We ran DFT (PBEsol) on germanium nitride [P31c] and found that its electron band mass is 0.26 m₀.
When Pb2TiZrO6 [Fm-3m] is calculated with DFT (PBE), the formation energy from the elements is -2.33 eV per atom.